compound & symmetry & case & theory & remark & result \\
\hline
H2S adsorbed on fluorinated anatase TiO2(001), with 4.7 terminal F per nm² & - & coverage 0.78 per nm², intact & RPBE-D3//r2SCAN+rVV10 & not checked against measurements; the real surface's reconstruction is left out & adsorption energy (negative if bound) -0.40 eV \\
OH-terminated amorphous Al$_{2}$O$_{3}$ (7.2 OH nm⁻²) & - & reaction [CH3S]* + MoO2Cl2 → Cl* + [CH3S]MoO2Cl at a full inhibitor layer of methanethiol (bound by MeSH + OH* → CH3S* + H2O; 4.5 per nm²), 1.11 nm² cell, gas at 10 Pa & transition-state theory on optB88-vdW//r2SCAN+rVV10 & not checked against measurements; an unconfirmed saddle; one patch of a glass that a learned potential made; the slab has a lower form; with estimated vibrations & log10 of the net rate per site in s⁻¹ at 250 °C, ignoring competing reactions 2.4; log10 of the net rate per site in s⁻¹ at 400 °C, ignoring competing reactions 1.8; log10 of the net rate per site in s⁻¹ at 550 °C, ignoring competing reactions 1.5 \\
4H-CSi & - & B$_{\mathrm{i}}$, 4H polytype, charge 0, spin 1/2, about Cs symmetry, nucleus: Si with 4 C at 1.86 to 1.90 Å, 4.38 Å from the atom with the most spin, mean of 2 alike & DD-PBE0 on HSE06 geometries & this charge is never the stable one & Voronoi atomic spin population ρ 0.009 electrons \\
a-Si$_{3}$N$_{4}$ with 4.3 NH$_{2}$/nm² and 4.3 NH/nm² & - & reaction N-H* + Ru(tmm)(CO)3 → N-Ru(CO)3(tmm·H)* (Ru(tmm)(CO)3 = tricarbonyl(trimethylenemethane)ruthenium) at a full inhibitor layer of butylamine (bound by BuNH2 → C4H11N*; 1.7 per nm²), 1.16 nm² cell, gas at 10 Pa & transition-state theory on ωB97M-V//r2SCAN+rVV10 & not checked against measurements; a higher saddle may lie on the way; an unconfirmed saddle; its edge-sharing tetrahedra may be unusually reactive; one patch of a glass that a learned potential made; other bonds change too; the slab has a lower form; with estimated vibrations & log10(k_−1/s⁻¹) for the reverse step at 250 °C -2.4 \\
the aqueous conversion of [CeCl(H2O)7]³⁺ (square antiprismatic, singlet) to [CeCl(H2O)9]³⁺ (bicapped square antiprismatic, singlet) & - & balanced by liquid water & PBE0-D3(BJ)/SMD//B3LYP-D4 with no outer waters & not checked against measurements & standard free energy change ΔG° at 25 °C 45.7 kJ/mol \\
gaseous AsH(NH2) & - & name: amidohydridoarsenic & ωB97M-V//ωB97X-D3(BJ) & not checked against measurements & vertical IP 7.59 eV; adiabatic ionisation energy 7.36 eV; vertical electron affinity EA_v 0.25 eV; EA_ad 0.77 eV; vertical detachment energy of the anion 1.06 eV \\
bare Ru(0001) & - & reaction Mo(NMe2)4 → C8H23MoN4* + H* (by C-H scission; Mo(NMe2)4 = tetrakis(dimethylamido)molybdenum), 1.01 nm² cell & rev-vdW-DF2//r2SCAN+rVV10 & not checked against measurements & reaction energy to the adsorbed products, relative to the separated reactants -4.32 eV \\
CoSi$_{2}$ thermal ALD with alternating Co(CO)$_{3}$(NO) and SiH$_{3}$CH$_{3}$ pulses, Co(CO)$_{3}$(NO) first, on Si-terminated CoSi$_{2}$(111) & - & doses: 10 Pa for 2 s then 100 Pa for 10 s, with 5 s purges & a mean-field microkinetic model on optB88-vdW//rev-vdW-DF2 (worse than guessing on published processes) & this model missed its lab check; the model has no sink for the precursor's carbon, so any that stays limits growth; saturation is unsure, as dense layers rebuild the surface; no growth of CoSi2, with solid C favoured; that may be false, as this functional puts deposition too far uphill; not yet steady & net per-cycle Co growth at 300 °C 0.00 atoms/nm²; net per-cycle Si growth at 300 °C 0.00 atoms/nm² \\
Ag & Fm$\bar{3}$m & glide on (111) with slip vector 1/6[11$\bar{2}$], under 2% compressive biaxial strain in the plane & LDA on r2SCAN geometries & not checked against measurements & γ$_{us}$ (normal relaxation only) 113 mJ/m²; generalized stacking fault energy (GSFE) at the end of the slip path, relaxed only normal to the fault plane 23.0 mJ/m² \\
splitting of surface-bound MoO(OH)N into surface-bound MoO$_{2}$N and one hydrogen adatom on the (001) face of beta-Mo$_{2}$N terminated by molybdenum and nitrogen & - & - & rev-vdW-DF2 & this method missed its lab check & forward barrier E$_{a}$,fwd, referenced to the adsorbed reactant 1.14 eV \\
Σ17 (223)[1-10] symmetric tilt grain boundary in bcc W & - & - & PBEsol + Landauer transport & the same calculation in r2SCAN missed its lab check & AR 1.16 fΩ m²; average reflection probability R 51.8 %; Landauer G/A 0.4449 ×10¹⁵ S/m² \\
adlayer of Cp on Si-terminated C54-TiSi2(111) & - & 1.36 nm² cell & rev-vdW-DF2 & the surface itself rearranges & WF at 0.7 per nm² 4.27 eV; average Bader charge per adsorbate at a coverage of 0.7 nm⁻² -0.40 e; WF at 5.1 per nm² 4.14 eV; average Bader charge per adsorbate at a coverage of 5.1 nm⁻² -0.63 e \\
Bi at the Σ11 (113)[1-10] symmetric tilt grain boundary in fcc Cu & - & one solute atom per 0.85 nm² & RPBE & only its sign in r2SCAN was checked against measurements & Rice-Wang change in work of separation per solute atom, solute at its most stable site on either fracture surface (negative if embrittling) -2.00 eV \\
Mo(cyclo[C(CHCH$_{3}$)CHCHCHCHCH]) on the Mo(110) surface & - & - & rev-vdW-DF2 & - & q$_{Bader}$(ads) -1.39 e; ΔΦ (after minus before adsorption) at one adsorbate per 1.12 nm² -1.11 eV; harmonic ν$_{max}$ of the adsorbate 3071 cm⁻¹ \\
fluorine substituting for oxygen in amorphous InGaZnO$_{4}$ generated with a cooling rate of 270 K/ps & - & mean over 3 sites with 1 In + 1 Ga + 2 Zn around the replaced O & DFT-HSE06 & a learned potential made the glass; not checked against measurements; some of its traps are shallow in r2SCAN, and may ionise in a larger cell & (1+/1-) transition level below the conduction band -0.66 eV \\
N dopant at the O site of amorphous In-Zn-O with cation ratio In:Zn = 1:3 & - & at an O site originally bonded to Zn at 1.95 Å, Zn at 1.98 Å, Zn at 2.01 Å, In at 2.22 Å & HSE06 (relaxed in HSE06) & a learned potential made the glass; not checked against measurements, and a related check on crystals missed; one site in one model & effective U of the defect -0.15 eV \\